Calculated properties

crystal, space group, system, method, remark, result
CrW3C2N2, No. 187, -, MACE-MPA-0 (machine-learned potential), -, K_0 424 GPa
TiCoSi, No. 62, biaxially strained by -1.6% in the (001) plane, r²SCAN, -, "near-Fermi-level density of states (DOS, window half-width ≈ 0.4 eV) 0.712 states/eV per atom; elastic strain energy 7.174 meV atom⁻¹; direction-averaged in-plane stress σ_ip (positive for tension) -5.410 GPa"
Ca2AgBiS4, No. 10, -, AM05, doubtful, electron band mass 0.32 mₑ
Cs2HfBr5I, I4mm, +2% biaxial strain in the (110) plane, HSE06, -, calculated minimum direct energy gap 3.920 eV; directionally averaged hole effective mass (harmonic mean) 1.075 mₑ; elastic strain energy 0.996 meV atom⁻¹; direction-averaged in-plane stress σ_ip (positive for tension) 0.214 GPa
Bi3PS3Te3, Pm, -, HSE06, -, calculated band gap E_g 0.42 eV
C7H7Cl2CuN7, No. 2, at 3 gigapascals, DD-r²SCANH, -, calculated band gap E_g 3.87 eV
MnCo2Zn3, No. 65, -, MACE-MPA-0 (machine-learned potential), -, wavenumber of the lowest-lying optical phonon at the Brillouin zone centre (negative if imaginary) 103.2 cm^-1
K2NbRuO6, No. 225, -, r²SCAN, -, V/N 12.2 Å³/atom
AgBiSiSe4, No. 82, -, PBEsol, -, calculated band gap E_g 0.58 eV
C10H6Br2AgI4N2, No. 2, -, LDA, -, V/N 17.0 Å³/atom
In3Ga2Sb5, No. 119, shear strain of +3% between the [110] and [001] directions, r²SCAN, -, average distance from each atom to its closest neighbor 2.733 Å; shortest In nearest-neighbour distance 2.805 Å; maximum distance from In to its first-shell neighbors 2.830 Å
W4Ru2CoCu, No. 38, -, r²SCAN, -, "near-Fermi-level density of states (DOS, window half-width ≈ 0.2 eV) 0.630 states/eV per atom"
K2InGaSb2, No. 8, -, TPSSh, -, V/N 34.9 Å³/atom
Na6CuS4, No. 186, -, PBEsol+DMFT, -, maximum dynamically screened moment of a d shell in the paramagnetic state 0.165 μB; maximum instantaneous local moment of a d shell 0.508 μB; quasiparticle mass renormalization 1.126
Cs5AuO2Te, No. 123, -, HSE06, -, optical reflectance for 589 nm light 10.64 %; index of refraction n for 589 nm light 1.968; extinction coefficient κ (λ = 589 nm) 0.000; index of refraction n for 193 nm light 1.463; extinction coefficient κ (λ = 193 nm) 0.555
Sc3YN2, No. 194, biaxially strained by +2.4% in the (0001) plane, SCAN+rVV10, -, "near-Fermi-level density of states (DOS, window half-width ≈ 0.4 eV) 0.771 states/eV per atom"